Calculated properties

Sb_{i} diffusion in TiC (Fm-3m) was studied in r²SCAN, where its Bader charge on Sb in the most stable configuration equals -0.20 e, its magnetic moment of the antimony atom in the minimum-energy configuration equals 0 Bohr magnetons, its defect relaxation volume in the ground state equals 27.5 Å³, its shortest Sb–C interatomic distance in the most stable configuration equals 2.14 angstrom and its shortest Sb–Ti interatomic distance in the most stable configuration equals 2.42 angstrom.
One extra Sb atom in TiSi2 (Fddd) (having replaced one Si by kick-out, that Si pushed off its site) was studied in r²SCAN, where its Bader charge on Sb equals -0.55 e, its local magnetic moment on Sb equals 0 Bohr magnetons, its defect relaxation volume equals 26.9 Å³, its closest Sb-Ti contact equals 2.65 angstrom and its closest Sb-Si contact equals 2.67 angstrom.
A Sb atom (in C4H9O2Sb; bonded to 2 O, and to O of the surface) of the adsorbed product of the step O-Sb(OEt)2* + H → O-Sb(OEt)(OCHMe)* + H2 (earlier: Sb(OEt)3 binds at O-H and loses OEt as EtOH) on α-cristobalite SiO2(101) surface with 4.9 single silanol groups per nm² (adsorption density 0.61 nm⁻²) was studied in r2SCAN on r2SCAN+rVV10 geometries (remark: the product may have lower forms; less sure, as electrons probably drifted into a level that the hole pulls down), where its QTAIM charge of Sb in the presence of the core hole, including the hole's charge equals 2.24 e, its site-resolved Sb spin moment after core-hole creation equals 0.13 Bohr magnetons and its ΔN_Bader of the adsorbate (core-hole state minus ground state, overestimates charge transfer) equals 0.21.
Within r²SCAN, vacancy-assisted Sb migration in ScAl (Pm-3m) (occupying the Al lattice site, associated with a missing Al atom) is found to have a Bader charge on Sb at the saddle point of -1.81 e, a Sb magnetic moment at the saddle point of 0 Bohr magnetons, a relaxation volume ΔV_rel at the transition state of 16.3 Å³, a shortest Sb-Sc interatomic distance at the saddle point of 2.92 angstrom and a shortest Sb-Al interatomic distance at the saddle point of 3.38 angstrom.
Within r²SCAN, vacancy-assisted Sb migration in MoSi2 (I4/mmm) (occupying the Si lattice site, associated with a missing Si atom) is found to have a Bader charge on Sb at the saddle point of -0.07 e, a Sb magnetic moment at the saddle point of 0 Bohr magnetons, a relaxation volume ΔV_rel at the transition state of 8.5 Å³, a shortest Sb-Mo interatomic distance at the saddle point of 2.65 angstrom and a shortest Sb-Si interatomic distance at the saddle point of 2.68 angstrom.